| Compound | Space group | System | Theory | Q_Bader(B), q = -1 [e] | Q_Bader(B), q = -2 [e] |
|---|---|---|---|---|---|
| luzonite Ga3AlAs4 | P-43m | B on As's site, an ordered alloy | r2SCAN meta-GGA | -1.11 | -1.26 |